First-principles data

According to rev-vdW-DF2, SiHF₂* → SiF₂* + H* on the Ni/Si-terminated NiSi(010) surface (lattice parameters b < a < c) has a Si-H distance in the transition state (breaking bond) of 2.61 Å, a magnitude of the transition state's imaginary frequency (rigid slab) of 376 cm-1, a net Bader charge on the adsorbate in the transition state of -0.12 e and a zero-point correction to the forward barrier of -0.08 eV.

At the rev-vdW-DF2 level, the reaction Si3H8* → SiH3SiH2SiH2* + H* on Mo/Si-terminated tetragonal MoSi2(110) (remark: it probably has a faster way to split) shows a Si-H distance in the transition state (breaking bond) of 3.58 Å, a magnitude of the transition state's imaginary frequency (rigid slab) of 470 cm-1, a net Bader charge on the adsorbate in the transition state of -1.15 e and a zero-point correction to the forward barrier of -0.04 eV.

At the rev-vdW-DF2 level, the reaction SiHCl* → SiCl* + H* on Si-terminated CoSi2(111) shows a Si-H distance in the transition state (breaking bond) of 1.97 Å, a magnitude of the transition state's imaginary frequency (rigid slab) of 952 cm-1, a net Bader charge on the adsorbate in the transition state of -0.25 e and a zero-point correction to the forward barrier of -0.10 eV.

According to rev-vdW-DF2, the splitting of surface-bound SiH into hydrogen and silicon adatoms on the (110) face of molybdenum precovered with 10.7 oxygen atoms per square nanometer (simulation cell of 1.12 nm² in the surface plane) (remark: the layer has a lower arrangement that the search missed; the barrier may be far too high, as the path may not begin at the reactant's lowest pose; the layer rearranges into a higher form than its reference, and a lower one may exist; the saddle is mainly another motion than the bond's breaking) has a Si-H distance in the transition state (breaking bond) of 1.73 Å, a magnitude of the transition state's imaginary frequency (rigid slab) of 213 cm-1, a net Bader charge on the adsorbate in the transition state of -0.26 e and a zero-point correction to the forward barrier of -0.06 eV.

At the rev-vdW-DF2 level, the reaction SiH3I* → SiH2I* + H* on Si-terminated C49-TiSi2(021) (axes a < c < b) (remark: it probably has a faster way to split; further bonds break past the saddle) shows a Si-H distance in the transition state (breaking bond) of 1.62 Å, a magnitude of the transition state's imaginary frequency (rigid slab) of 5 cm-1, a net Bader charge on the adsorbate in the transition state of -0.25 e and a zero-point correction to the forward barrier of -0.02 eV.

According to rev-vdW-DF2, SiH₃CH₂CHCH₂(ads) → SiH₂CH₂CHCH₂(ads) + H(ads) on Si-terminated NiSi₂(111) has a Si-H distance in the transition state (breaking bond) of 1.82 Å, a magnitude of the transition state's imaginary frequency (rigid slab) of 635 cm-1, a net Bader charge on the adsorbate in the transition state of -1.37 e and a zero-point correction to the forward barrier of -0.08 eV.